Ga6NP5 (C222), neutral P vacancy (site 2 of 3), 24-atom cell, from the pure elements
functional: MACE-MPA-0+D3(BJ) (machine-learned potential)
energy of formation: 2.49 eV

AlRh₇ (Fm3̄m), neutral Rh vacancy (VRh) (next to 12 Rh), aluminum-rich, 32 atoms/cell
functional: hybrid DFT (HSE06)
remark: doubtful: it includes the strain energy of another functional's geometry
energy of formation: 2.23 eV

SnSi2N4 (Cc), neutral Li interstitial, 28-atom cell, from the pure elements
functional: MACE-MPA-0 (machine-learned potential)
energy of formation: -0.07 eV

Al₃In₂PAs₄ (I4̄m2), neutral In-on-Al antisite defect (InAl) (next to 4 As), 30-atom cell, chemical potentials of the pure elements
functional: hybrid DFT (HSE06)
remark: doubtful: it includes the strain energy of another functional's geometry
energy of formation: 0.60 eV

Mn3FeNi12 (Cmmm), neutral Ni vacancy (site 4 of 5), 32-atom cell, from the pure elements
functional: DFT (r2SCAN)
energy of formation: 2.13 eV

ruthenium monosulfide, neutral S vacancy (VS) in a sheet, ruthenium-rich, 36 atoms/cell
functional: r²SCAN+SOC
energy of formation: 3.77 eV

Pd₆ScLa (P4/mmm), neutral Sc vacancy (VSc), 32-atom cell, chemical potentials of the pure elements
functional: DFT (PBEsol)
energy of formation: 5.37 eV

W₃TaS₂Se₆ (Pm), neutral Se-on-W antisite defect (SeW) (site 2 of 3), 24-atom cell, chemical potentials of the pure elements
functional: OFR2
remark: doubtful: it includes the strain energy of another functional's geometry
energy of formation: 3.69 eV

GaZn₂Sc (P4/mmm), neutral Sc-on-Zn antisite defect (ScZn), 32-atom cell, chemical potentials of the pure elements
functional: DFT (r2SCAN)
energy of formation: 0.17 eV

PdYAs₂ (C2/m), neutral Y-on-Pd antisite defect (YPd), 32-atom cell, chemical potentials of the pure elements
functional: DFT (PBEsol)
remark: doubtful: it relaxed to a cell whose proportions differ from the given one's by over 8%
energy of formation: -0.77 eV

Pt₆HfY (P4/mmm), neutral Pt vacancy (VPt) (next to 8 Pt and 4 Y), 32-atom cell, chemical potentials of the pure elements
functional: AM05
remark: doubtful: it includes the strain energy of another functional's geometry
energy of formation: 2.20 eV

La4Rh (I41/amd), neutral La-on-Rh antisite, 30-atom cell, Rh-rich
functional: hybrid DFT (HSE06)
remark: doubtful: it includes the strain energy of another functional's geometry
energy of formation: 4.32 eV